Calculated properties

[r2SCAN meta-GGA] HfGe (Pnma): spin polarisation of the current, negative for the minority spin = 0.00 %, lowest plasma frequency of any direction = 2.47 eV, highest plasma frequency of any direction = 2.72 eV, resistivity times mean free path = 40.6 10⁻¹⁶ Ω m², resistivity times mean free path, along the best axis = 37.7 10⁻¹⁶ Ω m², resistivity times mean free path, along the worst axis = 45.0 10⁻¹⁶ Ω m²
[r2SCAN meta-GGA] SnMg₂N (Pbcm): spin polarisation of the current, negative for the minority spin = 0.00 %, lowest plasma frequency of any direction = 1.58 eV, highest plasma frequency of any direction = 6.85 eV, resistivity times mean free path = 20.1 10⁻¹⁶ Ω m², resistivity times mean free path, along the best axis = 12.3 10⁻¹⁶ Ω m², resistivity times mean free path, along the worst axis = 98.0 10⁻¹⁶ Ω m²